Relaxed structures from a DFT study of these cases:
- an O vacancy with 2 N in place of 2 O beside it near the interface of amorphous HfO2 on amorphous SiO2
- an O vacancy near the interface of amorphous HfO2 on amorphous SiO2

They can include metastable forms and reference structures, such as a clean host or a free molecule. Learned potentials proposed many of the starting structures, and made any amorphous part.

A periodic cell (Hf40N2O147Si35, charge +3, net moment 1 μB), relaxed in r2SCAN:
224
Lattice="11 0 0 0 11 0 0 0 24.3671" pbc="T T T"
Si 7.939 2.385 0.149
O 6.969 3.694 0.085
Hf 7.966 7.392 0.073
Hf 3.205 10.757 0.255
O 0.693 8.665 0.48
O 1.111 3.306 0.627
O 6.996 1.265 0.945
Hf 4.274 7.606 0.906
O 9.255 2.83 1.049
Hf 10.525 4.69 1.103
O 6.182 8.059 1.23
Hf 10.725 10.281 1.243
O 1.504 0.263 1.326
O 8.656 5.834 1.398
O 8.988 8.717 1.396
Hf 7.228 10.104 1.476
O 3.903 0.876 1.899
O 3.304 9.257 1.948
O 9.031 0.164 1.995
Hf 2.169 2.113 2.069
O 0.57 5.931 2.325
O 4.127 3.366 2.483
O 3.395 6.712 2.512
Hf 5.619 1.958 2.647
O 5.782 10.802 2.933
O 0.194 1.663 2.995
O 7.333 3.021 2.97
O 0.179 9.136 2.971
Hf 9.213 1.935 3.059
Hf 7.819 4.995 3.078
O 9.757 4.183 3.209
Hf 1.657 7.715 3.267
O 7.528 9.187 3.312
Hf 9.313 8.308 3.425
Hf 3.689 10.475 3.529
O 1.657 3.607 3.553
Hf 3.918 5.044 3.628
O 5.896 5.491 3.601
O 2.52 1.034 3.961
O 8.262 6.665 4.214
Hf 0.305 5.094 4.288
O 8.149 0.651 4.362
O 10.904 7.183 4.477
O 5.329 1.703 4.612
O 2.743 8.795 4.578
O 2.164 6.02 4.659
Hf 6.665 10.168 4.826
Hf 1.056 1.992 4.956
O 9.959 2.397 5.189
O 9.207 9.096 5.349
O 4.665 10.234 5.274
O 3.878 3.921 5.364
O 7.55 4.448 5.441
O 6.155 8.257 5.481
O 0.227 0.196 5.565
Hf 6.568 6.279 5.595
O 4.473 6.382 5.61
O 1.278 3.904 5.83
O 10.144 5.342 5.986
Hf 9.184 0.418 6.066
Hf 4.197 8.434 6.199
Hf 4.417 2.168 6.296
Hf 9.882 7.4 6.298
Hf 9.009 3.707 6.524
Hf 2.85 5.291 6.58
O 2.377 1.573 6.659
O 7.297 10.705 6.714
O 8.046 6.817 7.013
O 0.471 8.359 7.089
O 8.409 1.898 7.19
Hf 0.906 10.387 7.206
O 2.737 9.606 7.524
O 4.851 0.581 7.584
O 5.934 2.843 7.561
O 3.393 6.961 7.718
O 1.204 5.817 7.762
O 9.89 10.485 7.777
O 0.223 3.254 7.861
O 3.442 3.769 7.95
O 5.113 8.804 8.007
O 5.872 5.79 8.115
Hf 6.799 0.978 8.191
O 8.953 4.398 8.444
Hf 1.933 2.358 8.583
Hf 1.699 7.715 8.628
O 0.897 0.634 8.773
Hf 7.852 6.155 8.954
Hf 4.09 10.363 9.037
Hf 5.252 4.055 9.111
Hf 10.947 4.843 9.074
O 9.863 6.769 9.058
Hf 4.865 7.335 9.385
O 3.378 1.351 9.61
O 6.127 10.57 9.636
O 8.39 1.229 9.673
O 6.905 7.697 9.737
O 0.451 9.119 9.71
O 3.204 8.501 9.792
Hf 10.132 10.902 9.778
O 7.005 4.654 10.12
O 1.073 6.479 10.206
O 5.786 2.458 10.289
N 3.873 5.383 10.335
N 1.507 3.783 10.355
Hf 8.132 3.011 10.623
O 9.093 9.328 10.673
O 10.001 3.821 10.832
Hf 10.435 7.725 10.806
Hf 7.085 9.393 10.998
O 10.801 1.056 11.19
O 5.161 8.344 11.288
O 4.025 10.632 11.336
Hf 4.287 1.616 11.488
O 8.855 6.594 11.522
Hf 2.103 5.618 11.827
Hf 0.412 2.728 11.934
Si 4.247 9.291 12.241
O 7.355 10.901 12.199
O 2.532 2.114 12.402
O 7.938 2.462 12.455
O 0.654 7.121 12.477
O 7.247 8.13 12.871
O 2.891 8.729 12.886
O 5.514 1.587 12.992
Si 8.361 6.923 13.02
Si 7.096 1.215 13.103
O 0.973 4.467 13.179
O 3.445 6.024 13.205
O 5.244 9.663 13.482
O 0.452 2 13.807
O 9.558 7.692 13.802
Si 1.981 1.538 13.891
O 7.768 5.718 13.89
O 2.133 10.955 13.86
Si 0.133 7.427 14.018
Si 6.28 8.617 14.162
Si 2.257 9.415 14.238
Si 4.373 6.068 14.54
O 5.495 7.268 14.529
O 0.816 8.775 14.53
O 7.561 0.925 14.612
O 9.694 4.177 14.57
Si 0.266 4.581 14.714
O 5.047 4.597 14.688
O 2.906 2.199 14.992
O 0.427 6.183 14.974
Si 8.349 4.873 15.172
O 7.279 9.344 15.193
O 3.223 9.207 15.485
Si 7.87 10.803 15.721
O 7.239 3.86 15.768
O 3.569 6.333 15.927
O 0.832 3.872 16.028
Si 5.632 3.866 16.034
O 9.438 10.876 16.138
O 5.09 2.36 16.299
O 8.773 5.906 16.344
Si 3.54 1.93 16.463
O 3.249 0.42 16.895
O 0.491 1.361 16.899
Si 3.484 9.84 16.95
O 7.117 0.131 17.099
Si 1.065 2.853 17.28
O 5.056 4.689 17.317
O 5.022 9.666 17.298
Si 10.149 0.591 17.425
Si 4.284 6.122 17.382
O 2.67 2.826 17.493
O 5.493 7.153 17.652
Si 8.964 5.794 17.954
O 2.572 9.049 18.004
Si 6.272 10.225 18.111
O 9.27 1.731 18.191
O 8.941 4.252 18.377
O 10.294 6.581 18.411
O 3.177 6.449 18.516
O 10.412 10.478 18.573
O 0.338 3.3 18.654
O 7.071 8.928 18.66
O 7.756 6.424 18.764
Si 6.533 7.416 18.856
Si 9.767 3.043 19.01
Si 2.657 7.88 19.124
O 5.903 0.142 19.38
O 1.216 7.679 19.743
Si 10.684 7.246 19.833
Si 9.854 10.178 20.07
O 9.833 8.572 20.23
O 5.895 7.117 20.308
O 3.647 8.414 20.307
O 8.376 10.769 20.359
Si 6.927 0.445 20.589
O 9.526 2.913 20.616
O 7.076 2.037 20.747
O 10.46 6.157 21.03
O 10.854 10.907 21.135
Si 4.657 7.553 21.236
Si 8.214 2.835 21.565
O 3.812 6.291 21.789
O 6.237 10.882 21.936
O 7.658 4.298 21.965
O 0.985 7.526 22.543
O 5.301 8.446 22.451
Si 0.349 0.345 22.593
O 0.896 1.889 22.628
Si 10.617 6.59 22.584
O 5.089 4.212 22.723
O 2.485 4.127 22.835
Si 3.775 5.138 22.932
O 8.439 2.051 23.001
Si 6.043 9.759 23.039
O 1.663 10.307 22.959
Si 6.591 4.62 23.145
O 9.36 7.44 23.095
Si 1.529 8.68 23.489
Si 1.857 2.823 23.553
O 6.7 6.153 23.574
O 10.751 5.368 23.661
O 10.343 0.017 23.789
O 7.438 9.401 23.808
O 3.105 8.64 23.892
O 2.965 1.819 24.205
O 5.178 10.347 24.305
O 3.853 5.909 24.352

A periodic cell (Hf40N2O147Si35, charge +3, net moment 1 μB), relaxed in r2SCAN:
224
Lattice="11 0 0 0 11 0 0 0 24.3671" pbc="T T T"
Si 7.95 2.373 0.147
O 6.981 3.684 0.085
Hf 7.976 7.384 0.069
Hf 3.214 10.747 0.253
O 0.7 8.655 0.477
O 1.121 3.296 0.624
O 7.006 1.254 0.942
Hf 4.282 7.596 0.903
O 9.266 2.819 1.046
Hf 10.535 4.681 1.099
O 6.191 8.052 1.228
Hf 10.733 10.27 1.241
O 1.512 0.253 1.323
O 8.666 5.822 1.387
O 8.995 8.705 1.397
Hf 7.237 10.094 1.477
O 3.91 0.866 1.897
O 3.314 9.248 1.946
O 9.041 0.154 1.995
Hf 2.177 2.103 2.066
O 0.577 5.923 2.325
O 4.133 3.354 2.477
O 3.401 6.703 2.509
Hf 5.627 1.946 2.643
O 5.789 10.793 2.931
O 0.202 1.655 2.993
O 7.342 3.009 2.965
O 0.188 9.125 2.97
Hf 9.221 1.925 3.058
Hf 7.826 4.983 3.062
O 9.763 4.175 3.205
Hf 1.664 7.703 3.267
O 7.537 9.182 3.314
Hf 9.322 8.3 3.427
O 1.664 3.599 3.549
Hf 3.697 10.465 3.527
Hf 3.923 5.032 3.621
O 5.902 5.48 3.586
O 2.526 1.024 3.957
O 8.264 6.654 4.199
Hf 0.311 5.084 4.288
O 8.158 0.643 4.363
O 10.908 7.172 4.479
O 5.34 1.693 4.609
O 2.751 8.784 4.577
O 2.171 6.01 4.656
Hf 6.671 10.164 4.827
Hf 1.063 1.983 4.952
O 9.965 2.392 5.188
O 4.671 10.226 5.273
O 3.886 3.911 5.356
O 7.553 4.437 5.434
O 9.214 9.081 5.353
O 6.163 8.252 5.479
O 0.232 0.19 5.561
Hf 6.579 6.272 5.574
O 4.486 6.372 5.604
O 1.286 3.894 5.829
O 10.149 5.331 5.986
Hf 9.19 0.412 6.069
Hf 4.206 8.423 6.197
Hf 4.429 2.162 6.294
Hf 9.888 7.388 6.304
Hf 9.009 3.7 6.521
Hf 2.861 5.281 6.576
O 2.388 1.563 6.652
O 7.303 10.702 6.715
O 8.047 6.798 7.008
O 0.48 8.349 7.085
O 8.417 1.891 7.193
Hf 0.915 10.374 7.198
O 2.747 9.597 7.523
O 4.858 0.573 7.585
O 5.942 2.837 7.557
O 3.4 6.954 7.709
O 1.213 5.809 7.754
O 9.9 10.475 7.775
O 0.229 3.244 7.854
O 3.452 3.758 7.943
O 5.12 8.79 8.01
O 5.87 5.777 8.131
Hf 6.804 0.976 8.199
O 8.955 4.384 8.447
Hf 1.942 2.345 8.568
Hf 1.707 7.704 8.625
O 0.91 0.622 8.765
Hf 7.854 6.142 8.953
O 9.868 6.761 9.047
Hf 4.1 10.352 9.034
Hf 5.256 4.042 9.12
Hf 10.956 4.839 9.065
Hf 4.867 7.319 9.383
O 3.388 1.35 9.608
O 6.136 10.556 9.633
O 8.409 1.215 9.671
O 6.91 7.684 9.736
O 0.46 9.109 9.707
O 3.209 8.485 9.792
Hf 10.144 10.892 9.776
O 7.01 4.643 10.127
O 1.08 6.47 10.202
O 5.818 2.426 10.268
N 1.517 3.788 10.335
N 3.872 5.327 10.367
Hf 8.151 3.002 10.613
O 9.102 9.318 10.669
O 10.025 3.808 10.823
Hf 10.444 7.714 10.802
Hf 7.094 9.381 10.994
O 10.826 1.047 11.182
O 5.166 8.332 11.286
O 4.038 10.626 11.332
Hf 4.306 1.61 11.48
O 8.864 6.582 11.516
Hf 2.125 5.615 11.83
Hf 0.437 2.719 11.929
Si 4.257 9.284 12.238
O 7.366 10.89 12.195
O 2.55 2.108 12.398
O 7.96 2.451 12.444
O 0.665 7.119 12.471
O 7.255 8.118 12.867
O 2.898 8.727 12.882
O 5.534 1.586 12.983
Si 8.371 6.912 13.014
Si 7.114 1.208 13.095
O 0.988 4.46 13.174
O 3.448 6.033 13.222
O 5.255 9.655 13.479
O 0.468 1.995 13.801
O 9.567 7.683 13.794
Si 1.997 1.533 13.887
O 7.779 5.708 13.886
O 2.144 10.951 13.858
Si 0.143 7.422 14.012
Si 6.292 8.611 14.16
Si 2.265 9.41 14.234
O 5.508 7.265 14.538
O 0.823 8.771 14.525
O 7.578 0.92 14.605
O 9.707 4.172 14.569
Si 4.382 6.068 14.551
Si 0.28 4.576 14.709
O 5.055 4.596 14.694
O 2.92 2.192 14.991
O 0.439 6.178 14.967
Si 8.361 4.866 15.17
O 7.296 9.34 15.185
O 3.229 9.2 15.482
Si 7.887 10.798 15.714
O 7.25 3.854 15.766
O 3.58 6.33 15.939
O 0.846 3.866 16.023
Si 5.644 3.861 16.035
O 9.455 10.87 16.131
O 5.102 2.355 16.299
O 8.782 5.901 16.341
Si 3.553 1.923 16.463
O 3.264 0.413 16.896
O 0.504 1.356 16.896
Si 3.501 9.832 16.945
O 7.137 0.125 17.093
Si 1.077 2.848 17.276
O 5.072 4.683 17.322
O 5.043 9.66 17.278
Si 10.162 0.585 17.42
Si 4.296 6.114 17.392
O 2.681 2.82 17.492
O 5.501 7.149 17.662
Si 8.975 5.789 17.951
O 2.598 9.04 18.006
Si 6.287 10.219 18.102
O 9.282 1.724 18.185
O 8.951 4.246 18.371
O 10.306 6.575 18.407
O 3.19 6.438 18.527
O 0.348 3.295 18.65
O 10.424 10.472 18.569
O 7.085 8.924 18.656
O 7.769 6.418 18.765
Si 6.548 7.412 18.859
Si 9.777 3.037 19.005
Si 2.672 7.873 19.128
O 5.913 0.136 19.37
O 1.226 7.68 19.739
Si 10.695 7.241 19.828
Si 9.863 10.172 20.065
O 9.841 8.566 20.225
O 5.912 7.118 20.314
O 3.658 8.405 20.315
O 8.385 10.763 20.353
Si 6.934 0.435 20.583
O 9.532 2.905 20.611
O 7.081 2.026 20.747
O 10.472 6.151 21.025
O 10.862 10.898 21.132
Si 4.67 7.544 21.24
Si 8.221 2.825 21.562
O 3.827 6.277 21.787
O 6.242 10.863 21.925
O 7.666 4.287 21.964
O 0.995 7.517 22.539
O 5.31 8.431 22.461
Si 0.357 0.335 22.59
O 0.904 1.879 22.626
Si 10.628 6.581 22.579
O 5.099 4.199 22.726
O 2.495 4.116 22.832
Si 3.785 5.126 22.931
O 8.448 2.041 22.998
Si 6.052 9.75 23.038
O 1.671 10.298 22.956
Si 6.601 4.609 23.146
O 9.369 7.43 23.09
Si 1.865 2.813 23.55
Si 1.537 8.671 23.487
O 6.709 6.142 23.574
O 10.763 5.359 23.657
O 10.351 0.007 23.787
O 7.448 9.395 23.806
O 3.112 8.632 23.891
O 2.973 1.809 24.202
O 5.186 10.342 24.301
O 3.861 5.899 24.351

A periodic cell (Hf40N2O147Si35, charge +4), relaxed in r2SCAN:
224
Lattice="11 0 0 0 11 0 0 0 24.3671" pbc="T T T"
Si 7.985 2.324 0.172
O 7.067 3.71 0.234
Hf 3.217 10.694 0.236
O 0.677 8.603 0.423
O 1.161 3.253 0.537
Hf 4.327 7.578 0.841
O 7.013 1.21 0.932
O 9.315 2.764 1.033
Hf 10.64 4.659 1.032
O 8.795 5.769 1.111
O 6.239 8.051 1.234
Hf 10.74 10.213 1.222
O 1.52 0.191 1.338
O 8.996 8.641 1.403
Hf 7.254 10.022 1.501
O 3.941 0.796 1.865
O 3.35 9.203 1.924
O 9.067 0.121 2.006
Hf 2.217 2.082 1.998
O 4.167 3.255 2.34
O 0.558 5.958 2.303
O 3.396 6.661 2.428
Hf 5.662 1.87 2.573
Hf 7.78 4.885 2.602
O 7.383 2.923 2.946
O 5.821 10.738 2.948
O 0.242 1.705 2.984
O 0.184 9.04 2.957
Hf 9.258 1.888 3.059
O 9.721 4.189 3.105
Hf 1.672 7.625 3.199
O 1.753 3.652 3.344
O 5.861 5.359 3.315
O 7.612 9.188 3.363
Hf 3.821 4.913 3.458
Hf 9.346 8.215 3.456
Hf 3.723 10.433 3.508
O 8.182 6.491 3.838
O 2.609 1.054 3.947
Hf 0.267 5.034 4.273
O 8.238 0.592 4.431
O 2.794 8.731 4.513
O 5.47 1.647 4.578
O 2.15 5.98 4.575
O 10.896 7.105 4.56
Hf 1.111 2.074 4.875
Hf 6.714 10.144 4.878
O 9.91 2.417 5.184
O 3.838 3.822 5.215
Hf 6.568 6.222 5.172
O 4.682 10.209 5.297
O 6.151 8.215 5.393
O 9.174 8.898 5.439
O 0.261 0.228 5.468
O 7.175 4.335 5.513
O 4.494 6.269 5.506
O 1.188 3.888 5.825
O 9.951 5.244 5.866
Hf 9.263 0.469 6.131
Hf 4.192 8.29 6.058
Hf 4.493 2.165 6.165
Hf 8.76 3.707 6.372
Hf 2.756 5.171 6.449
Hf 9.915 7.295 6.412
O 2.381 1.497 6.577
O 7.393 10.663 6.795
O 7.917 6.627 6.879
O 0.371 8.57 7.132
Hf 1.193 10.517 7.058
O 8.428 1.901 7.255
O 2.792 9.323 7.319
O 5.992 2.777 7.533
O 0.937 5.954 7.572
O 4.706 0.689 7.732
O 3.3 6.783 7.705
O 3.559 3.724 7.759
O 10.427 0.026 7.917
O 5.087 8.695 7.949
Hf 6.824 0.942 8.301
O 9.022 4.343 8.344
O 5.652 5.663 8.422
Hf 1.6 7.707 8.534
Hf 2.393 2.21 8.564
O 0.799 3.247 8.718
O 2.114 0.226 8.848
Hf 7.698 6.071 8.824
Hf 3.967 10.206 8.907
Hf 10.853 4.925 9.012
O 9.658 6.846 8.963
Hf 5.297 3.744 9.148
Hf 4.82 7.307 9.285
O 6.057 10.448 9.576
O 8.559 1.061 9.674
O 6.89 7.671 9.701
O 3.104 8.373 9.748
O 0.376 9.098 9.789
O 3.876 2.371 9.926
Hf 10.26 10.894 9.896
O 6.294 2.165 10.128
O 7.11 4.488 10.067
O 0.894 6.432 10.192
Hf 8.389 2.943 10.505
N 3.338 5.047 10.652
O 0.238 1.29 10.79
O 10.23 3.939 10.794
Hf 10.25 7.713 10.755
O 9.013 9.43 10.804
N 2.411 4.295 10.931
Hf 6.991 9.357 10.98
O 5.057 8.277 11.241
O 3.893 10.578 11.177
Hf 4.747 1.424 11.505
O 8.739 6.691 11.66
Hf 0.825 2.923 11.771
O 6.776 0.118 12.046
Si 4.081 9.241 12.122
Hf 1.961 6.043 12.169
O 2.86 2.014 12.333
O 8.244 2.359 12.327
O 0.339 7.32 12.528
O 2.728 8.626 12.796
O 7.078 8.207 12.904
Si 7.147 1.395 13.042
O 5.703 2.155 13.038
Si 8.197 6.998 13.139
O 0.857 4.582 13.204
O 5.005 9.665 13.418
O 0.627 2.002 13.486
O 3.322 6.124 13.524
Si 2.136 1.49 13.733
O 2.202 10.898 13.748
O 7.605 5.762 13.966
O 9.309 7.781 14.034
Si 10.891 7.572 14.116
Si 6.092 8.712 14.18
Si 2.18 9.381 14.205
O 7.674 0.94 14.472
O 0.687 8.888 14.543
O 9.585 4.258 14.611
Si 0.146 4.679 14.73
O 5.396 7.365 14.676
Si 4.316 6.138 14.794
O 4.993 4.674 14.872
O 2.878 2.127 14.974
O 0.317 6.291 14.978
O 7.122 9.476 15.137
Si 8.225 4.908 15.229
O 3.11 9.14 15.476
Si 7.823 10.873 15.665
O 7.18 3.829 15.826
O 0.766 3.904 15.977
O 9.371 10.843 16.138
Si 5.582 3.857 16.16
O 3.549 6.36 16.198
O 5.01 2.354 16.359
O 8.631 5.941 16.406
Si 3.465 1.889 16.465
O 0.393 1.384 16.831
O 3.187 0.369 16.895
Si 3.478 9.791 16.925
O 7.029 0.288 16.993
O 5.051 9.673 17.139
Si 0.975 2.867 17.227
Si 10.086 0.593 17.407
O 2.574 2.805 17.456
O 5.08 4.652 17.496
Si 4.329 6.093 17.604
O 5.536 7.146 17.759
Si 8.921 5.805 17.998
Si 6.264 10.284 17.988
O 2.714 8.988 18.074
O 9.191 1.727 18.165
O 8.835 4.261 18.412
O 10.316 6.531 18.362
O 7.155 9.015 18.466
O 0.242 3.312 18.601
O 10.388 10.496 18.559
O 3.274 6.42 18.78
O 7.822 6.519 18.898
Si 6.618 7.543 18.878
Si 9.683 3.036 18.993
O 5.878 0.118 19.309
Si 2.695 7.879 19.253
O 1.188 7.735 19.7
Si 10.681 7.231 19.776
Si 9.819 10.147 20.042
O 9.787 8.536 20.161
O 8.342 10.743 20.341
O 5.993 7.437 20.359
O 3.581 8.41 20.519
Si 6.876 0.386 20.553
O 9.454 2.87 20.601
O 7.003 1.975 20.786
O 10.506 6.12 20.962
O 10.817 10.839 21.13
Si 4.709 7.557 21.314
Si 8.16 2.78 21.571
O 4.023 6.155 21.736
O 6.159 10.738 21.851
O 7.647 4.245 22.033
Si 10.696 6.535 22.513
O 1.049 7.486 22.474
Si 0.351 0.298 22.566
O 0.919 1.834 22.557
O 5.311 8.334 22.636
O 2.551 4.049 22.754
O 5.137 4.086 22.884
Si 3.835 5.056 22.919
O 1.662 10.264 22.929
O 8.393 1.998 23.008
O 9.427 7.391 23.008
Si 6.058 9.719 23.06
Si 6.624 4.579 23.244
Si 1.539 8.641 23.446
Si 1.899 2.756 23.471
O 10.879 5.325 23.584
O 6.696 6.119 23.644
O 10.364 0.003 23.79
O 7.489 9.415 23.785
O 3.104 8.614 23.881
O 2.981 1.739 24.155
O 3.826 5.885 24.308
Hf 8.041 7.408 24.339
O 5.205 10.322 24.318

A periodic cell (Hf40N2O147Si35, charge +4), relaxed in r2SCAN:
224
Lattice="11 0 0 0 11 0 0 0 24.3671" pbc="T T T"
Si 7.946 2.36 0.145
O 7.042 3.747 0.168
Hf 3.207 10.72 0.235
O 0.66 8.627 0.394
O 1.147 3.252 0.565
O 6.974 1.255 0.92
Hf 4.287 7.568 0.891
O 9.278 2.793 1.015
Hf 10.614 4.666 1.011
O 8.767 5.822 1.139
O 6.203 8.037 1.189
Hf 10.716 10.239 1.182
O 1.499 0.211 1.305
O 8.98 8.674 1.335
Hf 7.211 10.05 1.452
O 9.024 0.13 1.942
O 3.887 0.815 1.891
O 3.286 9.187 1.947
Hf 2.16 2.069 2.049
O 0.602 5.889 2.286
O 4.124 3.284 2.442
O 3.389 6.645 2.498
Hf 5.619 1.888 2.594
Hf 7.786 4.923 2.647
O 7.337 2.966 2.94
O 0.165 9.059 2.911
O 5.763 10.733 2.902
O 0.193 1.63 2.993
Hf 9.222 1.89 3.016
O 9.702 4.196 3.095
Hf 1.636 7.637 3.224
Hf 9.307 8.22 3.347
O 7.547 9.154 3.284
O 5.878 5.372 3.407
O 1.664 3.566 3.473
Hf 3.653 10.42 3.515
Hf 3.866 4.954 3.584
O 8.18 6.508 3.918
O 2.531 1.009 3.964
O 8.159 0.592 4.334
Hf 0.286 4.988 4.255
O 10.87 7.1 4.427
O 5.406 1.613 4.576
O 2.721 8.71 4.565
O 2.116 5.937 4.656
Hf 6.637 10.131 4.788
Hf 1.075 2.015 4.952
O 9.896 2.404 5.133
O 3.821 3.811 5.339
Hf 6.563 6.215 5.265
O 9.172 8.956 5.299
O 4.628 10.179 5.263
O 6.12 8.209 5.407
O 4.485 6.263 5.494
O 0.188 0.215 5.632
O 7.248 4.359 5.619
O 10.019 5.287 5.838
O 1.148 3.792 5.998
Hf 9.134 0.435 6.058
Hf 4.177 8.308 6.108
Hf 4.447 2.083 6.202
Hf 9.862 7.33 6.247
Hf 8.869 3.704 6.383
Hf 2.737 5.152 6.528
O 2.421 1.519 6.604
O 7.25 10.713 6.668
O 8.009 6.683 6.927
O 0.422 8.266 7.096
O 8.407 1.899 7.21
Hf 0.792 10.301 7.244
O 4.796 0.54 7.601
O 5.889 2.798 7.555
O 3.317 6.893 7.608
O 2.643 9.566 7.585
O 1.126 5.72 7.827
O 9.764 10.387 7.785
O 5.082 8.718 7.935
O 3.444 3.757 8.005
Hf 6.744 0.934 8.201
O 9.265 4.32 8.312
O 5.793 5.735 8.28
Hf 2.074 2.227 8.505
O 0.652 0.802 8.64
Hf 1.711 7.675 8.62
Hf 7.821 6.028 8.838
Hf 4.087 10.264 9.013
Hf 5.247 3.907 9.122
Hf 10.927 4.968 9.245
O 9.776 6.76 9.184
Hf 4.949 7.315 9.33
O 8.277 1.079 9.618
O 3.227 1.165 9.591
O 6.127 10.412 9.575
O 6.976 7.588 9.739
O 0.449 9.175 9.653
Hf 10.037 10.957 9.724
O 3.219 8.393 9.788
O 1.188 3.449 9.854
O 7.185 4.347 9.915
O 5.687 2.22 10.163
O 1.079 6.476 10.308
N 3.842 5.587 10.59
Hf 8.408 2.848 10.657
O 9.112 9.406 10.745
Hf 10.404 7.793 10.84
O 10.301 1.502 11.017
O 9.984 4.13 11.004
N 3.544 4.452 10.963
Hf 7.089 9.352 11.015
O 5.18 8.305 11.293
O 4.043 10.598 11.305
Hf 4.257 1.607 11.456
O 8.9 6.754 11.7
Hf 0.436 2.895 11.838
Hf 2.201 6.004 12.127
Si 4.246 9.266 12.222
O 7.212 10.909 12.182
O 2.436 2.105 12.258
O 7.804 2.482 12.42
O 0.539 7.292 12.575
O 2.843 8.705 12.821
O 5.403 1.615 13.007
O 7.207 8.18 12.96
Si 6.986 1.236 13.088
O 1.014 4.559 13.148
Si 8.336 6.995 13.175
O 3.5 6.23 13.494
O 5.167 9.648 13.511
O 0.394 2.009 13.636
O 2.104 10.95 13.728
Si 1.918 1.534 13.772
O 7.711 5.739 13.947
Si 0.049 7.529 14.148
O 9.464 7.731 14.085
Si 6.262 8.703 14.246
Si 2.239 9.433 14.2
O 9.704 4.258 14.526
O 7.511 1.006 14.583
O 0.792 8.864 14.6
Si 0.273 4.65 14.694
O 5.097 4.691 14.818
Si 4.458 6.175 14.795
O 5.569 7.365 14.777
O 2.851 2.162 14.893
O 0.484 6.24 14.99
Si 8.342 4.878 15.193
O 7.278 9.471 15.21
O 3.225 9.211 15.426
Si 7.865 10.923 15.717
O 7.273 3.829 15.809
O 0.824 3.876 15.973
Si 5.668 3.864 16.111
O 9.438 10.978 16.09
O 5.058 2.368 16.231
O 3.617 6.353 16.156
Si 3.513 1.916 16.369
O 8.776 5.899 16.368
O 3.253 0.403 16.827
O 0.498 1.381 16.879
Si 3.544 9.826 16.894
O 7.142 0.251 17.11
Si 1.067 2.875 17.244
O 5.106 9.696 17.163
Si 10.149 0.629 17.409
O 2.675 2.834 17.405
O 5.14 4.646 17.446
Si 4.355 6.073 17.581
O 5.535 7.145 17.791
Si 9.013 5.819 17.971
O 2.73 8.993 17.991
Si 6.302 10.268 18.059
O 9.292 1.769 18.194
O 10.377 6.592 18.345
O 8.958 4.289 18.43
O 10.377 10.483 18.529
O 0.36 3.332 18.627
O 7.137 8.987 18.59
O 3.248 6.396 18.712
O 7.864 6.504 18.823
Si 6.633 7.487 18.913
Si 9.796 3.068 19.023
Si 2.729 7.886 19.176
O 5.885 0.128 19.354
O 1.241 7.785 19.701
Si 10.734 7.271 19.771
Si 9.838 10.169 20.032
O 9.828 8.559 20.177
O 6.027 7.252 20.39
O 3.684 8.421 20.385
O 8.364 10.758 20.359
Si 6.909 0.436 20.565
O 9.544 2.903 20.628
O 7.077 2.029 20.72
O 10.548 6.141 20.938
O 10.859 10.882 21.088
Si 4.723 7.555 21.277
Si 8.213 2.815 21.55
O 3.937 6.23 21.77
O 6.191 10.873 21.902
O 7.681 4.278 21.989
Si 0.374 0.318 22.539
Si 10.707 6.549 22.495
O 1.067 7.492 22.471
O 5.303 8.427 22.536
O 0.936 1.856 22.564
O 2.542 4.078 22.79
O 5.136 4.139 22.79
Si 3.825 5.09 22.922
O 1.683 10.278 22.913
O 8.39 2.023 22.99
O 9.433 7.399 22.983
Si 6.041 9.776 23.035
Si 6.625 4.612 23.171
Si 1.55 8.654 23.438
Si 1.904 2.772 23.495
O 10.864 5.334 23.57
O 6.699 6.155 23.552
O 10.365 0.013 23.742
O 7.466 9.431 23.757
O 3.111 8.619 23.893
O 2.993 1.756 24.159
O 3.857 5.878 24.336
Hf 8.02 7.428 24.287
O 5.203 10.346 24.326
